Calculated properties

Q: What does DD-PBE0 on HSE06 geometries give for V_Zn-Mg_Zn in ZnO (zinc monoxide) (charge 0, spin 1, about C1 symmetry, nucleus: Zn with 4 O at 1.93 to 2.01 Å, 2.01 Å from the atom with the most spin)?
A: The quadrupole coupling constant of ⁶⁷Zn is 16.3 MHz and the Voronoi spin population of the atom is 0.009 electrons.

Q: What does DD-PBE0 on HSE06 geometries give for a vacancy of Ga next to a vacancy of O in InGaZnO4 (space group P2/m) (Ga and Zn ordered in rows, charge 0, spin 1/2, on the O site with 2 Ga and 2 Zn at a mean 1.99 Å, about C1 symmetry, nucleus: Zn with 4 O at 1.96 to 1.99 Å, 1.99 Å from the atom with the most spin)?
A: The quadrupole coupling constant of ⁶⁷Zn is 10.3 MHz and the Voronoi spin population of the atom is 0.003 electrons.